Computed values

Al4Si3O12 (Pmma)
functional: HSE
volume per atom: 9 Å3/atom